Computed values

Within r²SCAN, the aluminum adatom on the aluminum-terminated (11-1) face of CuAl (C2/m) (outermost atoms shifted to the lowest minimum found at (1×1) periodicity, cell choice β = 125°) (remark: not checked against measurements; another, rearranged cut of this plane is lower; this form of the face wouldn't be stable in equilibrium) is found to have an effective formation energy (against the bulk, stoichiometric crystal at 300 °C) of -0.03 eV.